Computed values

r2SCAN+U predicts that LTT La2NiO4 has a shear modulus of 54 GPa and a Young's modulus of 143 GPa.
r2SCAN+rVV10 gives RbHf4Cl5 (space group P2/c) a volume of 24 Å³/atom.
DD-r2SCANH with spin-orbit coupling predicts that S4 Ta1 Tl3 (space group I-43m) has a computed band gap of 3.2 eV. Experimentally, S4 Ta1 Tl3 (I-43m) has a band gap of 2.6 eV.
hybrid DFT (HSE06) predicts that B4 C4 Li2 Mg1 (space group C2/c) has a computed least direct gap of 1.96 eV.